ZrNb₃N₄ [P6̄m2], (112̄0) facet, film thickness 7.5 Å by PBEsol -> D(E) averaged from about 0.2 eV below to about 0.2 eV above EF 0.677 states/eV per atom